Simulation summary

aluminium phosphide, sheet by HSE06@PBE -> electron affinity 2.7 eV
BiCa2Cl (P3m1, trigonal) by LDA -> electron effective mass 0.23 m_e
SnSrS3 (Pnma, orthorhombic), uniaxial [100] strain of +1.5% by PBE -> theoretical smallest direct gap 1.081 eV
α-Ti (P63/mmc), +1.5% uniaxial strain along [0001] by LDA -> density of states within about 0.2 eV of the Fermi level 1.070 states/eV per atom, mean Fermi velocity 2.754 10⁵ m/s, energy relative to the unstrained cell 1.615 meV/atom, uniaxial stress, positive in tension 1.962 GPa
MoW3Se8 (P-6m2, hexagonal), biaxially strained by +1% in the (0001) plane by PET-OMat-S+D3(BJ) (machine-learned potential) -> energy relative to the unstrained cell 2.653 meV/atom, mean in-plane stress, positive in tension 2.114 GPa
B2 AlPt by TPSS -> formation energy -0.9 eV/atom [experiment: AlPt (P213): formation enthalpy -1.04 eV/atom (298 K)]
VPd4Si (Pmmn, orthorhombic) by r2SCAN (remark: not the ground state) -> theoretical band gap 0.0 eV
AuCoNbLa (Amm2, orthorhombic), cell parameters taken from LaZrCoAu by PBEsol -> mean distance to the nearest neighbour 2.621 Å, mean distance from the Nb site to its 7 nearest neighbours 2.882 Å
AlGaIn2S6 (R3, rhombohedral) by PBEsol -> density 4.376 g/cm³, mean distance to the nearest neighbour 2.445 Å, lattice constant a 6.340 Å, lattice constant c 16.96 Å
TaAlN2 (P-3m1) by SevenNet-l3i5 (machine-learned potential) -> elastic constant C44 121.3 GPa, Poisson's ratio (Hill average) 0.251, longitudinal speed of sound in a polycrystal 7.131 km/s, transverse speed of sound in a polycrystal 4.110 km/s, elastic Debye temperature 635.7 K
α-quartz SiO2 (P3221), +2.4% biaxial strain in the (0001) plane by PBEsol -> lattice constant a 5.077 Å, lattice constant c 5.435 Å, density 2.467 g/cm³, mean distance to the nearest neighbour 1.622 Å, shortest distance from O to its first shell of neighbours 1.622 Å, longest distance from O to its first shell of neighbours 1.624 Å [experiment: unstrained SiO2 (α-quartz, P3121): a = 4.91, c = 5.371 Å (polycrystal, natural mineral in ore, XRD Rietveld refinement); unstrained SiO2 (α-quartz, P3221): density 2.648 g/cm³ (calculated from cell)]
TaReTe4 (P-6m2) by optB88-vdW -> lowest optical phonon at the zone centre (negative if imaginary) 15.57 cm⁻¹